Calculated properties

binary-encounter-Bethe (BEB) theory on Hartree-Fock orbitals with an ωB97M-V threshold predicts that gaseous BCl3(NMe3) (name: trichloro(trimethylamine)boron) (remark: this method missed its lab check) has a total electron ionization (EI) cross-section maximum of 20.9 Å².

binary-encounter-Bethe (BEB) theory on Hartree-Fock orbitals with an ωB97M-V threshold gives gaseous SO(OH) (name: hydroxooxosulfur) (remark: this method missed its lab check) a total electron ionization (EI) cross-section maximum of 5.79 Å².

binary-encounter-Bethe (BEB) theory on G0W0 levels//ωB97X-D3(BJ) predicts that gaseous Al(allyl)Me2 (name: (allyl)dimethylaluminium) (remark: this method missed its lab check) has a total electron ionization (EI) cross-section maximum of 18.1 Å².

binary-encounter-Bethe (BEB) theory on Hartree-Fock orbitals with an ωB97M-V threshold predicts that gaseous i-Si4H10 (name: isotetrasilane) (remark: this method missed its lab check) has a total electron ionization (EI) cross-section maximum of 17.1 Å².

binary-encounter-Bethe (BEB) theory on G0W0 levels//ωB97X-D3(BJ) predicts that gaseous GaCl(OiPr) (name: chloro(isopropoxo)gallium) (remark: this method missed its lab check) has a total electron ionization (EI) cross-section maximum of 16.7 Å².

binary-encounter-Bethe (BEB) theory on Hartree-Fock orbitals with an ωB97M-V threshold predicts that gaseous LaCl3(PMe3) (name: trichloro(trimethylphosphine)lanthanum) (remark: not checked against measurements) has a total electron ionization (EI) cross-section maximum of 26.2 Å² and an E(σ_max) for electron-impact ionization of 70 eV.

binary-encounter-Bethe (BEB) theory on G0W0 levels//ωB97X-D3(BJ) predicts that gaseous In(NMe2)2 (name: bis(dimethylamido)indium) (remark: this method missed its lab check) has a total electron ionization (EI) cross-section maximum of 22.8 Å².

binary-encounter-Bethe (BEB) theory on G0W0 levels//ωB97X-D3(BJ) gives gaseous AlCl2(dmp) (name: dichloro(3-dimethylaminopropyl)aluminium) (remark: this method missed its lab check) a total electron ionization (EI) cross-section maximum of 26.1 Å².